We ran rev-vdW-DF2 on atomic B on the Al-terminated Al3Ta(110) surface (1.4 B atoms/nm², most stable site) and found that its height h of B above the top atoms of the bare surface is 0.43 Å, its r(B–nearest Al) is 2.16 Å, its r(B–nearest Ta) is 2.16 Å and its Bader charge of the boron atom is -2.02 e.

We ran rev-vdW-DF2 on one B atom filling a single Ru vacancy 1.3 Å beneath the Al-terminated (100) facet of RuAl (B moves off-site on relaxation) and found that its height h of B above the top atoms of the bare surface is -2.00 Å, its B displacement from the ideal lattice site is 0.87 Å, its r(B–nearest Al) is 2.14 Å, its r(B–nearest Ru) is 2.16 Å, its Bader charge of the boron atom is -0.95 e and its maximum host-atom displacement is 0.29 Å.

We ran rev-vdW-DF2 on B substituting for one Ru atom 2.3 Å beneath the stepped Ru(10-15) surface and found that its height h of B above the top atoms of the bare surface is -2.11 Å, its B displacement from the ideal lattice site is 0.70 Å, its r(B–nearest Ru) is 2.22 Å, its Bader charge of the boron atom is 0.01 e and its maximum host-atom displacement is 0.27 Å.

When B substituting for one Rh atom at a depth of 3.7 Å in Rh(100) (B moves off-site on relaxation) is calculated with rev-vdW-DF2, the height h of B above the top atoms of the bare surface is -3.73 Å, the B displacement from the ideal lattice site is 1.22 Å, the r(B–nearest Rh) is 2.05 Å, the Bader charge of the boron atom is 0.29 e and the maximum host-atom displacement is 0.06 Å.